DFT results

We ran r2SCAN-L on SnTiS3Te [P3m1] and found that its density of states N(E) averaged over approximately EF ± 0.2 eV is 0.561 states/eV per atom. When ordered TiSi0.75Ge0.25 [P2/m] is calculated with PET-OMAD-S (machine-learned potential) (remark: without LO-TO splitting), the highest-frequency Γ mode without LO–TO splitting is 376 cm⁻¹. We ran r²SCAN on BaSr2FeO5 [Immm] (nonmagnetic calculation) and found that its mean atomic volume is 14.2 Å3/atom. When Cs2CaPb2Te4 [C2/m] is calculated with PET-OMat-S (machine-learned potential), the formation enthalpy is -0.91 eV/atom. We ran CHGNet 0.3.0 (machine-learned potential) on cobalt digermanide [Cmce] (+2% uniaxial strain parallel to [100]) and found that its mean atomic volume is 14.7 Å3/atom. When PbZnTe2 [R3m] is calculated with DD-r2SCANH, the calculated direct band gap is 1.451 eV. We ran LDA on Ca2MnSbO6 [C2/m] (+1.2% shear, axes [001] and [010]) (remark: not the ground state) and found that its magnetic moment per atom is 0.40 μB per atom. When SrLaVO4 [Fmm2] is calculated with HISS, the largest local spin magnetic moment μ_spin is 1.602 Bohr magnetons. We ran r2SCAN+rVV10 on Na6CrFeSi2C2O14 [Pm] (+1.5% shear, axes [010] and [100]) (remark: not the ground state) and found that its largest local spin magnetic moment μ_spin is 4.015 Bohr magnetons. When MnAu2Sn [Fm-3m] (+1.5% uniaxial strain parallel to [111]) is calculated with PBEsol+DMFT, the calculated electronic band gap is 0.00 eV. We ran r²SCAN on V2W3Sn [Cmmm] and found that its density of states N(E) averaged over approximately EF ± 0.2 eV is 0.594 states/eV per atom. When H6VO3F3 [R3m] is calculated with PBEsol (remark: doubtful), the mean atomic volume is 9.4 Å3/atom. We ran HSE06 on stannite Cu2CdSiTe4 ((110) plane strained biaxially by -2.4%) and found that its mean atomic volume is 27.4 Å3/atom. We ran DSH on C2H8N4O3 [P21/c] (at 1.5 GPa) and found that its calculated electronic band gap is 9.29 eV. We ran r²SCAN on CuPtNiGa [P4/nmm] and found that its density of states N(E) averaged over approximately EF ± 0.2 eV is 0.387 states/eV per atom. We ran rev-vdW-DF2 on ZrSeS4 [P2/m] and found that its formation enthalpy is -0.75 eV/atom.